Simulation summary

Formula	Space group	Functional	Result
Pb5CdS3Te3	P3m1	evGW0@r²SCAN	calculated band gap E$_g$ 0.73 eV
Bi$_2$PbBa$_2$	Cmc2$_1$, no. 36	r2SCAN	formation energy from the elements -0.88 eV per atom